Calculated properties

Q: What does r²SCAN+rVV10 give for the reaction O-H* + Sn(NMe2)4 → O-Sn(NMe2)3* + HNMe2 (first ligand exchange) on hydroxylated HfO₂ (monoclinic) (1̄11), 2.3 terminal + 2.3 bridging OH/nm^2 (A = 1.31 nm² per surface cell) (remark: this method missed its lab check on barriers; the path ends above the lowest product, and the step's own rise may be far lower)?
A: The overall barrier (largest rise from any state to a later one, desorption included) is 0.65 eV.

Q: What does BEEF-vdW on rescaled rev-vdW-DF2 geometries give for the (0001) face of titanium with one rhodium atom incorporated substitutionally in its first atomic layer (remark: the same calculation in rev-vdW-DF2 missed its lab check on pure metals; magnetic, but relaxed without spin)?
A: The substitution energy (Rh taken from solid Rh, Ti returned to solid Ti) is -1.53 eV and the segregation energy (from the like site 4.5 Å deep, negative if this site is favored) is -0.52 eV.

Task: estimate the DFT-PBEsol result for the polar Pca2₁ phase of ZrO₂ with 12.5 cat.% Sc and 6.25 cat.% W (zero external stress, random alloy modelled by one Zr₂₆Sc₄W₂O₆₄ SQS) (remark: not checked against measurements).
Answer: Hill bulk modulus 184 GPa and Hill shear modulus 96 GPa

Task: estimate the PBE0-D3(BJ)//ωB97X-D3(BJ) result for the reaction of Sn(CH₃)₂F₂ with HF to form Sn(CH₃)F₃ and CH₄ in the gas phase.
Answer: reaction enthalpy at 298 K -56.5 kJ/mol

Task: estimate the harmonic transition-state theory on optB88-vdW//rev-vdW-DF2 result for the decomposition of surface-bound RhCl(PF₃)₂ to surface-bound Rh(PF₃)₂ and Cl on Rh(111) with 23.5 coadsorbed B atoms per nm² (in-plane cell area 1.57 nm²) (remark: the same calculation in rev-vdW-DF2 missed its lab check on clean surfaces' barriers; the surface itself rearranges; a bond is so stretched that an adsorbate may be little more than its pieces; the layer rearranges into a higher form than its reference, and a lower one may exist; it may split as it lands; the layer has a lower arrangement that the search missed; the search may have missed a lower arrangement of the layer; no saddle, and the path may rise further; may be too fast, as any rise to the separated fragments isn't counted).
Answer: log10 of the forward rate constant in s⁻¹ (200 °C) 10.3, log10 of the forward rate constant in s⁻¹ (300 °C) 10.6 and log10 of the forward rate constant in s⁻¹ (400 °C) 10.8

Q: What does detailed balance with unit sticking on rev-vdW-DF2 give for H₂/D0_23-ZrAl₃(110) (Al-terminated) (remark: this method missed its lab check on binding energies)?
A: The log10 of the desorption rate constant in s⁻¹ (200 °C) is 11.4, the log10 of the desorption rate constant in s⁻¹ (300 °C) is 11.4 and the log10 of the desorption rate constant in s⁻¹ (400 °C) is 11.3.

Task: estimate the HSE06 ΔSCF result for a Si atom (bonded to 2 O at 1.65 Å, 1 B at 1.98 Å and 1 Si at 2.41 Å; bonded to the added B; 0.5 Å into the amorphous SiO2 from the interface) at a Si dangling bond (backed by three Si, a centre of the Pb family) with B in place of the Si (charge 0; 1.2 Å into the Si from the interface) in a stack of SiO2 on Si(001) (model 3) (remark: atoms' shifts narrowly missed their lab check; one small model of the interface; the frozen core made Si's shifts 12% too large in test molecules).
Answer: core-level Si 2p binding-energy shift (relative to the same atom without the defect) -0.03 eV

Task: estimate the RPBE//r²SCAN+rVV10 result for the etch step HF(g) → F (on 1 Zn) + H (on 1 S), with the surface's Zn-S parted (HF splitting its H-F bond, starting over Zn and S) on bare zinc-blende ZnS(110) (surface area of 1.22 nm² per cell) (remark: not checked against measurements).
Answer: adsorption energy before reaction (negative if bound) -0.23 eV and energy of the same dissociation (from the separated reactants to its lowest product found, which may be bonded otherwise than in the equation) 0.44 eV

Task: estimate the r²SCAN+rVV10 result for Ba-doped tetragonal (P42/nmc) ZrO₂ with Ba on 6.25% of cation sites and compensating vacancies on 3.12% of O sites (epitaxially strained to the (001) plane of the polar phase at 0% biaxial strain, in its own lowest-energy orientation, single Zr₃₀Ba₂O₆₂ SQS) (remark: this method missed its lab check; the tetragonal cell is distorted, and is tetragonal only on average).
Answer: energy relative to the polar Pca21 film 33.0 meV per formula unit

Q: What does r²SCAN molecular dynamics give for the recoil ejection of O from the surface of initially bare cubic TaN(100), then modified (added O: 7.8 per nm²) (kick along the outward normal to the O atom, which has 2 O-Ta bonds to the surface and is outermost, 0.77 nm² cell at 0 K, one trajectory after a recoil of 11.1 eV)?
A: The rise of the O (at 4.75 fs) is 0.54 Å, the rise of the O (at 10.06 fs) is 1.07 Å, the rise of the O (at 15.41 fs) is 1.51 Å, the rise of the O (at 23.36 fs) is 2.03 Å, the rise of the O (at 32.78 fs) is 2.54 Å and the rise of the O (at 43.34 fs) is 3.04 Å.

Task: estimate the r²SCAN ΔSCF on r²SCAN+rVV10 geometries result for a Ti atom (bonded to 4 Br, and to 3 O of the surface) of intact adsorbed TiBr4 on bare α-Al₂O₃ (0001) substrate (adsorbed at an areal density of 0.73/nm²) (remark: not checked against measurements; partly dissociated, with a bond stretched by over 18%; less sure for a transition metal in a compound).
Answer: initial-state part of the Ti 2p3/2 shift (relative to Ti bonded to 4 Br in gaseous TiBr4) 0.45 eV

Task: estimate the HISS result for Ge on Si's site next to interstitial H in β-Si3N4 [P63/m] (net spin 1 μB at charge -2 and 0 μB at charge -3, in a metastable form at charge -2) (remark: it has rearranged away from the named sites; one charge is never the lowest (negative U); the pair isn't bound at some charges; such values missed their lab check).
Answer: relaxation energy (charge -2, from the geometry of charge -3) 1.54 eV, Huang Rhys factor (charge -2, from the geometry of charge -3) 42, effective phonon energy (charge -2, along the -2/-3 configuration coordinate) 33 meV, relaxation energy (charge -3, from the geometry of charge -2) 1.68 eV, Huang Rhys factor (charge -3, from the geometry of charge -2) 49 and effective phonon energy (charge -3, along the -2/-3 configuration coordinate) 31 meV